{"compound": "GdCd4O10B3", "space_group": "Cm, monoclinic", "method": "vdW-DF-cx", "formation energy [eV per atom]": -2.08}